{"compound": "Bi4Te3S3", "system": "nanosheet", "method": "DFT (PBE)", "energy of mixing from Bi2Te3 and Bi2S3 as such sheets [meV/atom]": 41.79}
{"compound": "Bi4TeS5", "system": "sheet", "method": "hybrid DFT (HSE06)", "remark": "doubtful: it includes the strain energy of another functional's geometry", "energy of mixing from Bi2Te3 and Bi2S3 as such sheets [meV/atom]": 50.13}